1. open-framework Si (Si24) (Cmcm, no. 63), substitutional Ag impurity (Ag<sub>Si</sub>) (site 2 of 3), 1 in every 36 substituted: DFT-PBEsol calculated energy gap between occupied and unoccupied states 0.000 eV
2. B-V2O5 (C2/c), Se substituting for V, 1 in 8: r2SCAN-L calculated energy gap between occupied and unoccupied states 0.168 eV
3. trigonal Al<sub>3</sub>B<sub>3</sub>As<sub>4</sub>Sb<sub>2</sub> (P3m1, no. 156), Si atom occupying an As lattice site (Si<sub>As</sub>) (site 2 of 4), 1 in every 12 substituted: hybrid DFT (HSE06) calculated energy gap between occupied and unoccupied states 0.000 eV
4. CuAlSe2 (P42/m), neutral Al vacancy, 32-atom cell: DFT-PBEsol calculated energy gap between occupied and unoccupied states 0.000 eV
5. orthorhombic PdZrSi (Pnma, no. 62), Sn atom occupying a Pd lattice site (Sn<sub>Pd</sub>), 1 in every 8 substituted: WC calculated energy gap between occupied and unoccupied states 0.000 eV
6. monoclinic CdCu<sub>2</sub>GeS<sub>2</sub>Te<sub>2</sub> (C2, no. 5), I atom occupying a Te lattice site (I<sub>Te</sub>), 1 in every 8 substituted: vdW-DF-C09 calculated energy gap between occupied and unoccupied states 0.000 eV
7. Ge7S3Se4 (Cm), neutral H interstitial, 42-atom cell: optB88-vdW calculated energy gap between occupied and unoccupied states 0.000 eV
8. tetragonal Tm<sub>2</sub>Ba<sub>3</sub>O<sub>5</sub>Cl<sub>2</sub> (I4/mmm, no. 139): hybrid DFT (HSE06) calculated energy gap between occupied and unoccupied states 5.079 eV, maximum site-projected spin moment 1.947 μB